Calculated properties

| crystal | case | method | remark | enthalpy change from reactants to products at 298 K [kJ/mol] |
|---|---|---|---|---|
| gas-phase reaction SiH<sub>2</sub>Cl<sub>2</sub> + CH<sub>3</sub>C(O)OH → SiHCl<sub>2</sub>OC(CH<sub>3</sub>)(O) + H<sub>2</sub> | - | CCSD(T)//ωB97X-D3(BJ) | - | -85.2 |
| the gas-phase reaction Ta(N(CH3)2)5 + SiH3OH → Ta(N(CH3)2)4(OSiH3) + HN(CH3)2 | second reactant: a molecular model of a lone silanol, in its smallest model; surface modeled: silica | PBE0-D3(BJ)//ωB97X-D3(BJ) | not checked against measurements | -80.9 |
| vapor-phase conversion of ReF<sub>6</sub> to Re(N(CH<sub>3</sub>)<sub>2</sub>)F<sub>5</sub> by ligand exchange with SiH<sub>3</sub>N(CH<sub>3</sub>)<sub>2</sub> (byproduct SiH<sub>3</sub>F) | - | PBE0-D3(BJ)//ωB97X-D3(BJ) | not checked against measurements; strong spin-orbit coupling is left out | -156.8 |
| gas-phase reaction SiF<sub>4</sub> + HN(CH<sub>3</sub>)<sub>2</sub> → SiF<sub>3</sub>N(CH<sub>3</sub>)<sub>2</sub> + HF | - | PBE0-D3(BJ)//ωB97X-D3(BJ) | - | 59.7 |